Calculated properties

vdW-DF3-opt1 predicts that orthorhombic ordered Ca3Si0.5Ge0.5O (Imm2) has an excess enthalpy over a mechanical mixture of Imma Ca3SiO and Imma Ca3GeO of 0.111 meV per atom.